Simulation summary

hybrid DFT (HSE06) run on Ag2BeGeS4 in I-4, (110) facet, outermost layer a half-occupied layer of AgBe, subsurface S, from the bulk band edges finished: valence band maximum below the vacuum level = 6.43 eV
r2SCAN+rVV10 run on Cl6Cs2Ir in Fm-3m, (331) facet, outermost layer 2 Cl, subsurface CsCl finished: sphere-integrated magnetisation of the outermost iridium atoms = 0.58 Bohr magnetons
DFT (r2SCAN) run on BrNd3S8Si2 in C2/c, (20-1) facet, outermost layer S, subsurface S, S and S finished: surface energy = 0.39 J/m^2
DFT (r2SCAN) run on Ni5Pr in P6/mmm, (10-10) facet, outermost layer Ni, subsurface 2 Ni and, on the other side, outermost layer PrNi, subsurface Ni finished: average surface energy = 1.90 J/m^2, average isotropic surface stress (positive = tensile) = 1.8 N/m
r2SCAN with HSE06 band edges run on AgFSSr in P4/nmm, vacancy on the Ag sublattice (VAg), optimal growth conditions for forming the defect (remark: The perfect crystal gains by a distortion that a defect or a carrier set off in another calculation, so it is probably unstable at 0 K, and these numbers are for the undistorted form) finished: formation energy in the 0 charge state with the Fermi level at the valence band maximum = 0.90 eV, formation energy in the -1 charge state with the Fermi level at the valence band maximum = 0.95 eV
r2SCAN with HSE06 band edges run on TaON in C2/m, interstitial H, in the growth that favours it most finished: formation energy in the +1 charge state with the Fermi level at the valence band maximum = -1.29 eV, formation energy in the -1 charge state with the Fermi level at the valence band maximum = 4.80 eV
hybrid DFT (HSE06) run on AsBSi2 in I-42d, (112) facet, outermost layer BAs, subsurface Si, from the bulk band edges finished: electron affinity χ = 4.66 eV
DFT (r2SCAN) run on Cr2O12RuSr6 in C2/m, (001) facet, outermost layer 3 O, subsurface 3 Sr finished: surface energy = 0.74 J/m^2
r2SCAN with HSE06 band edges run on AgBi3O2(PO4)2 in P1, interstitial Bi (remark: further charges may be stable) finished: (3+/+) thermodynamic transition level above the valence band edge = 2.19 eV, (3+/+) thermodynamic transition level below the conduction band edge = 1.53 eV
r2SCAN+rVV10 run on Mn3S8Te in R-3m, (0001) facet, outermost layer 4 S, subsurface Mn3Te finished: outward displacement of the outermost S atoms relative to the slab centre = 0.01 Å
r2SCAN+rVV10 run on As2Cd in I4_122, (211) facet, outermost layer a half-occupied layer of Cd, subsurface As finished: WF = 4.73 eV
r2SCAN with HSE06 band edges run on kyawthuite (BiO4Sb), interstitial Sb (Sb_i) (remark: further charges may be stable) finished: (5+/3+) thermodynamic transition level above the valence band edge = 1.41 eV, (5+/3+) thermodynamic transition level below the conduction band edge = 2.88 eV, (3+/2+) thermodynamic transition level above the valence band edge = 3.33 eV, (3+/2+) thermodynamic transition level below the conduction band edge = 0.97 eV, (2+/+) thermodynamic transition level above the valence band edge = 3.38 eV, (2+/+) thermodynamic transition level below the conduction band edge = 0.91 eV
hybrid DFT (HSE06) run on Sr0.5Ca1.5SiO4 in P21/c, random alloy finished: computed band-gap energy = 6.49 eV
r2SCAN+rVV10 run on W2N3 in P63/mmc, (0001) surface, ending in N over W finished: WF = 7.21 eV
r2SCAN+U run on RbMnCl3·2H2O in P-1, (021) facet, outermost layer ClH, subsurface RbMnClH2O2 finished: surface energy = 0.16 J/m^2
r2SCAN with HSE06 band edges run on Ga2S3 in Imm2, interstitial Ga (Ga_i), optimal growth conditions for forming the defect finished: formation energy in the -3 charge state with the Fermi level at the valence band maximum = 9.85 eV